a free-standing (100) film of 8 cation layers cut from tetragonal (P42/nmc) Hf0.5Zr0.5O2, indexed on a 3.6 × 3.6 × 5.2 Å cell, Hf and Zr in alternate planes, with 3 HF taken up on each face per 37 Å² cell; r2SCAN+rVV10 (remark: not checked against measurements; the bare film is only metastable; it may have no barrier to the lower form; sensitive to the arrangement of H; only metastable); ionization energy shift with respect to the bare film (referenced to the bulk band edge, average of both faces) 0.41 eV
substrate-free ZrO$_2$ film with a thickness of 8 cation layers, cut parallel to the (101) plane of the polar Pca21 crystal, bulk P along [001], HCl surface density of 3 per 37 Å² on each of the two faces; r2SCAN+rVV10 (remark: not checked against measurements; the bare film is only metastable; it may have no barrier to the lower form; sensitive to the arrangement of H; only metastable); ionization energy shift with respect to the bare film (referenced to the bulk band edge, average of both faces) 2.02 eV
free-standing La$_2$O$_3$ (01$\bar{1}$1) thin film of 6 cation layers (hexagonal, P-3m1), planes indexed in a 3.9 × 3.9 × 6.1 Å lattice, (2×1) surface mesh, loading of 3 NH$_3$/55 Å² on each face; one-shot HSE06 on r2SCAN+rVV10 orbitals and geometries (remark: not checked against measurements; some molecules are loosely bound and turn easily; sensitive to the arrangement of H); ionization energy shift with respect to the bare film (referenced to the bulk band edge, average of both faces) -0.80 eV